According to HSE06, NiPt8 (space group I4/mmm, No. 139) (remark: doubtful) has a mean atomic volume of 14.9 Å³ per atom.